DFT (LDA) run on Al4CoCu2Ir (Cmm2, orthorhombic), neutral antisite iridium on the copper sublattice (IrCu), 32-atom cell, from the pure elements (remark: doubtful: it includes the strain energy of another functional's geometry) finished: formation enthalpy = -0.60 eV
PET-OMAD-S (machine-learned potential) run on Mg2Ni3P (R-3m), neutral P vacancy, 24-atom cell, from the pure elements finished: formation enthalpy = 3.13 eV
DFT (PBE) run on HfTiO4 (Cm), neutral O vacancy (next to 3 Ti), 36-atom cell, from the pure elements finished: formation enthalpy = 4.82 eV
SevenNet-l3i5 (machine-learned potential) run on WTe2 (tungsten ditelluride), neutral antisite tellurium on the tungsten sublattice (TeW) in a sheet, 36-atom cell, W-rich finished: formation enthalpy = 1.34 eV
PET-OMat-S+D3(BJ) (machine-learned potential) run on Al6N8SiZn (Pm, monoclinic), neutral interstitial aluminum (Al(i)), 32-atom cell, from the pure elements finished: formation enthalpy = 6.46 eV
DFT (r2SCAN) run on Pb3S2Se (P-1), neutral Se-on-Pb antisite (next to 5 S and 1 Se), 36-atom cell, from the pure elements finished: formation enthalpy = 2.90 eV
RPBE run on RbKSn2O3 (R-3m), neutral K-on-Rb antisite, under +1% of biaxial strain in the (0001) plane (on the ordered crystal's own axes), 28-atom cell, from the pure elements (remark: doubtful: it includes the strain energy of another functional's geometry) finished: formation enthalpy = -0.22 eV
DFT (PBE) run on GaN (P63mc), neutral Ga vacancy, under +4.5% of biaxial strain in the (0001) plane, 36-atom cell, N-rich finished: formation enthalpy = 5.71 eV
SevenNet-l3i5 (machine-learned potential) run on AlGa5As6 (Cm), neutral Al-on-As antisite (site 2 of 4), 36-atom cell, from the pure elements finished: formation enthalpy = 2.12 eV
RPBE run on nitratine (NaNO3) (R-3c), neutral N interstitial, 30-atom cell, from the pure elements (remark: doubtful: it includes the strain energy of another functional's geometry) finished: formation enthalpy = 2.44 eV
MACE-MPA-0 (machine-learned potential) run on Al2As3B (P3m1, trigonal), neutral missing aluminum atom (VAl) (site 2 of 2), 24-atom cell, from the pure elements finished: formation enthalpy = 2.32 eV
SevenNet-0 (machine-learned potential) run on AsGa2N (R3m, rhombohedral), neutral oxygen interstitial (O(i)), 28-atom cell, from the pure elements finished: formation enthalpy = -2.70 eV
DFT (r2SCAN) run on Ge2HfSc2Sr (I4mm, tetragonal), neutral missing germanium atom (VGe) (9-fold site), 30-atom cell, from the pure elements (remark: doubtful: it includes the strain energy of another functional's geometry) finished: formation enthalpy = 2.76 eV
r2SCAN+D3(BJ) run on Ta2BP (R-3m), neutral O interstitial, 28-atom cell, from the pure elements (remark: doubtful: it includes the strain energy of another functional's geometry) finished: formation enthalpy = -0.89 eV
DFT (LDA) run on S4TiZr (P2_1/m, monoclinic), neutral missing sulfur atom (VS) (next to 1 Ti and 2 Zr), 24-atom cell, from the pure elements (remark: doubtful: it includes the strain energy of another functional's geometry) finished: formation enthalpy = 2.78 eV
PBE+D3(BJ) run on CdZnTe2 (R3m), neutral Te interstitial, 28-atom cell, from the pure elements (remark: doubtful: it includes the strain energy of another functional's geometry) finished: formation enthalpy = 1.61 eV
DFT (r2SCAN) run on NbP2Ta (Cm, monoclinic), neutral hydrogen interstitial (H(i)), 36-atom cell, from the pure elements finished: formation enthalpy = -0.08 eV
DFT (PBE) run on C2SiTa (R3m, rhombohedral), neutral missing carbon atom (VC) (next to 3 Si and 1 Ta), 28-atom cell, from the pure elements (remark: doubtful: it includes the strain energy of another functional's geometry) finished: formation enthalpy = 1.55 eV
DFT (PBEsol) run on willemite-II Si3N4 (I-43d), neutral Si vacancy, 28-atom cell, N-rich finished: formation enthalpy = 8.08 eV
DFT (PBEsol) run on GaIn2Sb3 (P3m1, trigonal), neutral missing indium atom (VIn) (site 1 of 2), 24-atom cell, from the pure elements finished: formation enthalpy = 2.06 eV
DFT (PBE) run on Sr2CuO3 (distrontium cuprate) (Immm, orthorhombic), neutral interstitial strontium (Sr(i)), 30-atom cell, from the pure elements finished: formation enthalpy = 2.72 eV
PET-OMat-S (machine-learned potential) run on 2H-molybdenum disulfide, neutral missing sulfur atom (VS), 24-atom cell, S-rich (remark: doubtful: it includes the strain energy of another functional's geometry) finished: formation enthalpy = 2.83 eV
PET-OMat-S (machine-learned potential) run on 15R-silicon carbide, neutral antisite silicon on the carbon sublattice (SiC) (site 5 of 5), 40-atom cell, Si-rich finished: formation enthalpy = 3.92 eV
SevenNet-0 (machine-learned potential) run on Al9AuCaCo (P-6m2, hexagonal), neutral missing aluminum atom (VAl) (2-fold site), 24-atom cell, from the pure elements finished: formation enthalpy = 0.80 eV
DFT (PBE) run on AlInO3 (R3m, rhombohedral), neutral antisite aluminum on the indium sublattice (AlIn), 35-atom cell, from the pure elements finished: formation enthalpy = -3.12 eV
DFT (r2SCAN) run on C5NbTa2Ti2 (Cm, monoclinic), neutral antisite titanium on the tantalum sublattice (TiTa) (site 1 of 2), 30-atom cell, from the pure elements (remark: doubtful: it includes the strain energy of another functional's geometry) finished: formation enthalpy = -0.60 eV
revPBE run on δ-titanium nitride, neutral missing nitrogen atom (VN), 32-atom cell, Ti-rich (remark: doubtful: it includes the strain energy of another functional's geometry) finished: formation enthalpy = -0.83 eV
rev-vdW-DF2 run on ReNCl4 (I4), neutral Cl vacancy, 24-atom cell, from the pure elements finished: formation enthalpy = 1.61 eV
DFT (r2SCAN) run on Ga4P2AsSb (R3m), neutral Ga vacancy (next to 3 P and 1 Sb), 32-atom cell, from the pure elements (remark: doubtful: it includes the strain energy of another functional's geometry) finished: formation enthalpy = 3.36 eV
DFT (PBE) run on Ge7Ni16Ti6 (Fm-3m, cubic), neutral interstitial nickel (Ni(i)), 29-atom cell, from the pure elements (remark: doubtful: it includes the strain energy of another functional's geometry) finished: formation enthalpy = 0.07 eV
DFT (LDA) run on ferroelectric PS3Sn, neutral missing sulfur atom (VS) (site 1 of 6), 40-atom cell, from the pure elements (remark: doubtful: it includes the strain energy of another functional's geometry) finished: formation enthalpy = 1.30 eV
DFT (PBEsol) run on N5Ti4Zr (I4/m, tetragonal), neutral missing nitrogen atom (VN) (next to 5 Ti and 1 Zr), 30-atom cell, from the pure elements finished: formation enthalpy = 2.93 eV